rhombohedral LaAlO3 (R-3c), aluminum vacancy; HSE06 (remark: the host may rearrange around v_Al(+2); a lower state of v_Al(+2) may be missing; shallow levels aren't counted); highest stable charge 2 e
monoclinic Ga2O3, germanium–vacancy defect pair (Ge_{Ga}–V_{O}); HSE06 (remark: Ge_Ga–v_O(+3) is lower with its parts further apart; shallow levels aren't counted); highest stable charge 3 e